{"compound": "O-covered Mo(110) (0.50 ML, threefold sites, 2×1)", "system": "Si atom (in ClH2Si; bonded to 2 H and Cl, and to O of the surface) of reacted SiH2Cl2 (split into ClH2Si (on O) and Cl (on Mo)), adsorbed at a surface density of 0.89 × 10¹⁴ per cm²", "method": "r2SCAN on r2SCAN+rVV10 geometries", "remark": "other products may be lower", "Bader charge on Si in the ground state [e]": 2.83, "final-state Bader charge of Si, including the core-hole charge [e]": 2.21, "Bader electrons gained by the adsorbate upon core-hole creation (overestimates the charge transfer)": 0.57}
{"compound": "the Ru adatom on Al/Ru-terminated Os2Al3-type Ru2Al3(110)", "system": "ideal cut", "method": "r2SCAN", "remark": "this method missed its lab check on pure metals' adatoms; its lowest form is Ru on Al's site plus Al adatom; uses lower magnetic states in which it wasn't relaxed; this ideal face wouldn't be stable in equilibrium", "saddle-point energy for migration across [-110] relative to the path's lowest metastable state [eV]": 0.66}
{"compound": "the reactant complex of the gas-phase abstraction MoOCl3 + CH3 → MoOCl2 + CH3Cl", "system": "triplet", "method": "ωB97M-V//ωB97X-D3(BJ)", "remark": "not checked against measurements", "enthalpy relative to the separated reactants at 298 K [kJ mol⁻¹]": -37.2}
{"compound": "polar orthorhombic (Pca21) ZrO2 with Sc on 6.25% of the cation sites and F on 3.12% of the anion sites", "system": "stress-free, one Zr30Sc2O62F2 SQS, most favourable unconstrained ferroelectric reversal path identified in a cell of 32 f.u.", "method": "PBEsol", "remark": "not checked against measurements", "polarization switching barrier [meV per formula unit]": 45.3}
{"compound": "amorphous indium gallium oxide with an atomic In:Ga ratio of 1:1", "system": "O atom (bonded to 2 In and 2 Ga at 1.87 to 2.29 Å), quenched, defect-free, sample ID 4", "method": "r2SCAN with semicore states", "remark": "such values missed their lab check; a learned potential made the glass", "¹⁷O quadrupolar coupling constant C_Q [MHz]": 3.11}
{"compound": "amorphous In-Ga oxide (In:Ga = 1:2)", "system": "O atom (bonded to 1 In and 2 Ga; 2.72 Å from the defect) at an O vacancy holding two H (charge +2; as one H on metal and a hydroxyl; the missing O was bonded to 1 In and 2 Ga; nearest metals Ga at 1.8 Å, In at 2.1 Å, Ga at 2.2 Å, In at 3.3 Å and Ga at 3.6 Å)", "method": "r2SCAN", "remark": "such values missed their lab check; a learned potential made the glass; the structure isn't a minimum in HSE06", "¹⁷O quadrupolar coupling constant C_Q [MHz]": 5.18, "electric field gradient asymmetry parameter": 0.61}
{"compound": "amorphous gallium zinc oxide with an atomic Ga:Zn ratio of 1:1", "system": "O atom (bonded to 2 Ga and 1 Zn; 3.86 Å from the defect) at interstitial H (charge +1; as a hydroxyl; nearest metals Ga at 2.3 Å, Zn at 2.3 Å, Ga at 2.4 Å, Ga at 2.6 Å and Zn at 2.8 Å)", "method": "r2SCAN", "remark": "not checked against measurements; a learned potential made the glass; without the cell's charged background, about 0.2 eV higher per unit of positive charge; with the core hole its sign may differ", "initial-state chemical shift of the O 1s binding energy from its mean in the defect-free film [eV]": -0.04, "ΔEB(O 1s, initial state) with respect to the same site in the defect-free cell [eV]": 0.23}
{"compound": "gas-phase dissociative electron attachment e⁻ + SnH3(vinyl) → SnH2(vinyl) + H⁻", "method": "r2SCAN-D4//ωB97X-D3(BJ)", "remark": "not checked against measurements", "Eth (thermochemical, 0 K) [eV]": 2.37}
{"compound": "bare GaN(11-20)", "system": "reaction Zn (adatom) + Ga (top layer) → Zn (top layer) + Ga (adatom) (an adatom's exchange into the top layer), 1.14 nm² supercell", "method": "r2SCAN+rVV10", "lower bound on the imaginary frequency of the transition state [cm⁻¹]": 79}
{"compound": "clean beta-phase Ga2O3(010) substrate after H2S adsorption", "system": "0.73 intact molecules per nm²", "method": "r2SCAN+rVV10", "remark": "the surface is metastable, as it has a lower form; at best metastable, as a reacted form is lower in r2SCAN+rVV10", "shortest adsorbate–surface S–Ga distance [Å]": 2.44, "shortest S-H···O hydrogen bond length, from adsorbate H to acceptor O [Å]": 1.76, "largest change in d(S–H) from the free to the adsorbed molecule [Å]": 0.046}
{"compound": "gas-phase reaction InH2(hmds) → InH2 + hmds", "system": "hmds: bis(trimethylsilyl)amido", "method": "PBE0-D3(BJ)", "interatomic distance from indium to the nitrogen atom of the leaving ligand in the reactant [Å]": 2.057, "summed Wiberg-Mayer bond order to the departing ligand": 0.85, "reciprocal of the compliance constant of the bond that breaks [N/m]": 241, "net charge on the dissociating ligand in the undissociated reactant from Bader analysis [e]": -0.57, "vertical bond dissociation energy, electronic energy only [kJ mol⁻¹]": 353}
{"compound": "SiH4 adsorbed on Si-terminated tetragonal MoSi2(112) precovered with 19.4 Mo per nm²", "system": "1.24 nm² cell", "method": "RPBE//rev-vdW-DF2", "remark": "the same calculation in rev-vdW-DF2 missed its lab check on clean surfaces; the surface itself rearranges; it may split as it lands", "adsorbate binding energy (negative = attractive) [eV]": -1.99}
{"compound": "gaseous CFI3", "system": "name: fluorotriiodomethane", "method": "ωB97M-V//ωB97X-D3(BJ)", "I(5p) character of the attached electron's orbital at the anion's equilibrium geometry [%]": 64, "C(2s) character of the attached electron's orbital at the anion's equilibrium geometry [%]": 24, "C(2p) character of the attached electron's orbital at the anion's equilibrium geometry [%]": 6, "rms radius of the added electron's orbital at the anion equilibrium geometry [Å]": 2.6}
{"compound": "I⁺ fragment ion production via e⁻ + FeI2(CO) → FeI(CO) + I⁺ + 2e⁻ in the gas phase", "method": "ωB97M-V//ωB97X-D3(BJ)", "remark": "not checked against measurements; includes a large, rough spin-orbit shift", "Eth (thermochemical, 0 K) [eV]": 12.57}
{"compound": "random wurtzite Ga0.25Al0.75N alloy", "method": "r2SCAN", "a-axis lattice constant [Å]": 3.125, "lattice constant c [Å]": 5.037, "mean Al-N bond length [Å]": 1.893, "mean Ga-N bond length [Å]": 1.945}
{"compound": "monoclinic HfO2", "space_group": "P21/c", "system": "Sn on Hf's site, charge +1, spin 1/2, about C1 symmetry, nucleus: O with 3 Hf at 2.04 to 2.20 Å, 2.65 Å from the atom with the most spin", "method": "r2SCAN on HSE06 geometries", "¹⁷O quadrupole coupling constant [MHz]": -2.03, "net spin within the atom's Voronoi cell [electrons]": 0.105}
{"compound": "IrAl", "space_group": "#221", "system": "V_Al–F complex, 8 Ir and 6 Al around the F atom, energy to form the vacancy counted, F2 gas as the F source, removed Al placed in a pure Al reservoir", "method": "PBEsol on rescaled r2SCAN geometries", "remark": "not checked against measurements; the real crystal is probably full of vacancies, unlike this ideal one", "solution energy E_sol excluding zero-point energy [eV]": 1.46, "solution energy including r2SCAN zero-point energy [eV]": 1.47}
{"compound": "amorphous In-Zn oxide (In:Zn = 1:1)", "system": "O atom (bonded to 1 In and 3 Zn; 3.92 Å from the defect) at interstitial H (charge +1; as a hydroxyl; nearest metals In at 2.3 Å, Zn at 2.5 Å, In at 2.6 Å, In at 2.6 Å and In at 2.9 Å)", "method": "LAK on r2SCAN geometries", "remark": "such values missed their lab check; a learned potential made the glass", "¹⁷O quadrupolar coupling constant C_Q [MHz]": -1.08}
{"compound": "Cl-substituted hydroxylated MgO(111) (13.1 bridging OH/nm² before substitution, 3.3 OH/nm² replaced)", "system": "0.92 nm² supercell", "method": "r2SCAN+rVV10", "broken backbonds per supercell": 0.0}
{"compound": "reaction TaCl5(AsH3)(g) + e⁻ → TaCl4(AsH3)(g) + Cl⁻(g)", "method": "r2SCAN-D4//ωB97X-D3(BJ)", "remark": "not checked against measurements", "Eth (thermochemical, 0 K) [eV]": 0.24}
{"compound": "hydroxylated bixbyite Y2O3(111), with 3.1 bridging OH per nm², after replacing 3.1 OH per nm² by Cl", "system": "1.94 nm² cell", "method": "RPBE//r2SCAN+rVV10", "ΔV_vac relative to the unmodified surface, referenced to the bulk-like potential in the slab interior [eV]": 1.72}
{"compound": "clean CoSi2(111) surface with Si–Co–Si trilayer termination", "system": "Si atom (bonded to O and 3 C) of intact adsorbed SiMe3(OH), adsorbed at a surface density of 0.91 × 10¹⁴ per cm²", "method": "RPBE ΔSCF on r2SCAN+rVV10 geometries", "remark": "its lab check passed, but had no case like this; the hole is probably overscreened in this small cell", "binding energy of the Si 2p3/2 photoemission line (zero at the Fermi level, calibrated using one measured line) [eV]": 101.66, "binding energy offset of the silicon 2p3/2 photoemission peak from the substrate's own peak [eV]": 2.16}
{"compound": "amorphous TiO2 with 4.1 OH per nm²", "system": "inhibitor layer of aniline (bound by aniline + OH* → C6H6N* + H2O), 1.46 nm² cell", "method": "HSE06-D3(BJ)//r2SCAN+rVV10", "remark": "r2SCAN+rVV10 missed its lab check on layers' densities and losses; one patch of a glass that a learned potential made; the full layer is unfavourable at 200 °C and 100 Pa", "mean reaction energy of the molecules added between 2 and 2.7 per nm² [eV]": 0.41, "mean reaction energy of the molecules added between 2.7 and 3.4 per nm² [eV]": 0.50}
{"compound": "ALD surface step Ni(CH3CH(CH3)NCHCHNC(CH3)CH3)* → Ni* + CH3CH(CH3)NCHCHNC(CH3)CH3* on the Al/Ni-terminated NiAl(110) slab", "method": "harmonic transition-state theory on r2SCAN+rVV10//rev-vdW-DF2", "remark": "the same calculation in rev-vdW-DF2 missed its lab check on barriers; an earlier saddle may be higher; the saddle is mainly another motion than the bond's breaking", "log10 of the forward rate constant in s⁻¹ at 200 °C": 6.2, "log10 of the forward rate constant in s⁻¹ at 300 °C": 7.1, "log10 of the forward rate constant in s⁻¹ at 400 °C": 7.8, "log10 of the site-normalized backward rate constant in s⁻¹ at unit coverages, 300 °C": 9.8}